* Sn₂FeC₆P₆ [P3̄1m]: rVV10 V/N 22.0 Å³ per atom
* BePb3S2Se2 [R3m]: GGA-PBEsol formation energy per atom -0.37 eV atom⁻¹
* ScIn₃O₆ [R3̄], applied [112̄0]–[0001] shear of +3.6%: r2SCAN meta-GGA total energy per atom referenced to zero strain 3.592 meV atom⁻¹, shear stress σ_s 2.437 GPa
* AgCo₇Ta₄ [R3̄m], ε_[11̄00] = -3%, uniaxial: GGA-PBEsol calculated band gap E_g 0.00 eV
* NbSrF₆ [Fm3̄m]: PET-OMat-S (machine-learned potential) V/N 22.0 Å³ per atom
* Pb₃Sn₃C₄Ge₂ [P3m1], P = 1 GPa: HSE06 hybrid DFT calculated band gap E_g 0.00 eV
* BaCd2Al [Cmcm]: DFT-LDA (remark: doubtful: it includes the strain energy of another functional's geometry) formation energy per atom -0.27 eV atom⁻¹
* Zn₂CuPdBa₄ [P6̄m2]: HSE06+D3(BJ) calculated band gap E_g 0.00 eV
* PbCs₂F₂I₄ [I4/mmm]: HSE06 hybrid DFT volumetric mass density 4.359 g/cm3, nearest-neighbor distance averaged over all atoms 2.900 Å, unit-cell edge length a 8.337 Å, unit-cell edge length c 11.16 Å, first-shell ⟨d⟩ at the I site 2.917 Å
* Ag₅PO₄F₂ [Amm2], ε_[100] = -1.5%, uniaxial: GGA-PBEsol V/N 13.6 Å³ per atom
* AlPtV [P6₃/mmc]: r2SCAN meta-GGA V/N 14.9 Å³ per atom
* CuAuPS₄ [I4̄]: mBEEF calculated band gap E_g 0.00 eV
* Pt₃Se₄Te₂ [Cm]: rev-vdW-DF2 formation energy per atom -0.37 eV atom⁻¹
* Re₂MoB₄ [Immm]: GGA-PBEsol calculated band gap E_g 0.00 eV
* CrW₂TiN₂ [P4mm]: r2SCAN meta-GGA unit-cell edge length a 2.981 Å, unit-cell edge length c 7.522 Å, volumetric mass density 12.31 g/cm3, nearest-neighbor distance averaged over all atoms 2.087 Å
* Zn₂Pb₂Se₃Te [P3m1]: PET-OMat-S (machine-learned potential) (remark: without LO-TO splitting) highest-frequency Γ mode without LO–TO splitting 196 cm-1
* Ac2SiI2 [P-3m1]: LDA (VWN) (remark: doubtful: the gap is so narrow that the bands may be inverted) electron effective mass m* 0.25 m_0
* In7N2P5 [I-4m2]: SG4 V/N 22.1 Å³ per atom
* Ga₂SeSTe [Cc], applied [010]–[001] shear of +1.5%: r2SCAN meta-GGA (remark: doubtful) electron effective mass m* 0.40 m_0
* PdFeZr₂ [P4/mmm], 120° spiral spin structure: GGA-PBEsol nearest-neighbor distance averaged over all atoms 2.760 Å
* Nb₃RuC₂N₂ [P3m1], at the lattice parameters of TaNb₃C₂N₂: DFT-LDA average DOS within approximately ±0.2 eV of the Fermi level 0.465 states/eV per atom
* Cr₇V [P4/mmm]: GGA-PBEsol average DOS within approximately ±0.2 eV of the Fermi level 0.562 states/eV per atom, polycrystalline shear modulus in the Voigt-Reuss-Hill approximation 127.4 GPa, Young's modulus (Voigt–Reuss–Hill average) 330.7 GPa, C11 431.6 GPa, C12 237.3 GPa, C13 148.9 GPa
* Cu₃Ni₅ [Cmmm]: GGA-PBEsol K_0 206 GPa
* Sr2TiNbO6 [I4/m]: optPBE-vdW V/N 12.8 Å³ per atom
* naphthalene (C₁₀H₈), P = 1.5 GPa: DFT-LDA directionally averaged hole effective mass (harmonic mean) 2.126 m_0
* PdBaO₃ [P6₃mc]: AM05 electron effective mass m* 1.65 m_0
* Pb₄H₆Cl₁₀Si₄ [P1̄]: PET-OMat-S+D3(BJ) (machine-learned potential) K_0 7 GPa
* Pb₃STeSe [C2/m]: HSE06 hybrid DFT (remark: doubtful) electron effective mass m* 0.15 m_0
* Al₂CoFe [P4/mmm]: r2SCAN meta-GGA (remark: doubtful) average DOS within approximately ±0.2 eV of the Fermi level 0.543 states/eV per atom, average band velocity magnitude at E_F 3.364 10⁵ m/s, DOS spin polarization near E_F -65.04 %, max. atomic spin moment m_s 1.337 Bohr magnetons
* orthorhombic CsPbBr3 [Pnma]: DFT-LDA energy difference ΔE with respect to the Pm3̄m phase -55.74 meV atom⁻¹
* CaB₂F₈ [P3̄m1], -0.8% (0001) biaxial strain: rev-vdW-DF2 electron effective mass m* 0.73 m_0
* MnRaTeO₆ [P312]: GGA-PBEsol unit-cell edge length a 5.129 Å, unit-cell edge length c 5.934 Å, volumetric mass density 6.199 g/cm3, nearest-neighbor distance averaged over all atoms 2.002 Å, shortest Ra–neighbor distance in the first coordination shell 2.733 Å, longest center-to-vertex distance in the Ra coordination polyhedron 2.733 Å